| Crystal | Space group | Method | Result |
|---|---|---|---|
| Au3 Y7 | No. 186 | r2SCAN meta-GGA | Y 4d contribution to N(E_F) in states per eV per Y atom 0.97; Au 5d contribution to N(E_F) in states per eV per Au atom 0.050 |
| La6P5F | C2/m | r²SCAN+rVV10 | bulk elastic modulus 72 GPa |
| Pt1 Ti1 V2 | No. 131 | r2SCAN meta-GGA | Ti 3d orbital occupancy per atom 3.0; Ti 3d-band center vs. E_F (occupied states) -1.75 eV; V 3d orbital occupancy per atom 3.9; V 3d-band center vs. E_F (occupied states) -1.65 eV; Pt 5d orbital occupancy per atom 8.8; Pt 5d-band center vs. E_F (occupied states) -4.63 eV |
| Ag2 La1 Mg3 | No. 191 | r2SCAN meta-GGA | DOS at E_F 0.66 per eV per atom |